formula & method & remark & result \\
\hline
reaction Ni(CH2CHCH2)(Cp)* → Ni(Cp)* + CH2CHCH2* on Ni/Si-terminated NiSi(010) (axes b < a < c) & rev-vdW-DF2 & - & Ni–C distance in the transition state, breaking bond 2.14 angstrom; ν‡ (magnitude of the imaginary frequency, fixed slab) 59 1/cm; Bader charge on the adsorbate in the transition state (net) -1.34 e; zero-point energy correction to the forward activation energy -0.01 eV \\
the reaction Ni(CH2CHCH2)(CH2CHCH)* → Ni(CH2CHCH2)* + CH2CHCH* on Al-terminated Ni2Al3(10-11) & rev-vdW-DF2 & the saddle has no imaginary mode on a rigid slab; the barrier may be far too high, as the path may not begin at the reactant's lowest pose & Ni–C distance in the transition state, breaking bond 2.67 angstrom; Bader charge on the adsorbate in the transition state (net) -3.17 e; zero-point energy correction to the forward activation energy -0.01 eV \\